DFT results

According to LAK on r2SCAN geometries, an O atom (bonded to 1 In and 3 Zn at 1.90 to 2.26 Å) in InGaZnO4 with an amorphous structure (defect-free, quenched sample 3) (remark: such values missed their lab check; a learned potential made the glass) has a quadrupole coupling C_Q of ¹⁷O of 2.38 MHz.